Q: What does r²SCAN give for substitutional F at the O site in amorphous InGaZnO$_4$ quenched at 3 K/ps (at an O site originally bonded to Ga at 1.85 Å, Zn at 2.03 Å, Zn at 2.07 Å, Zn at 2.09 Å) (remark: a learned potential made the glass; not checked against measurements; one site in one model)?
A: The transition level below conduction band (+1/-1) is -1.04 eV.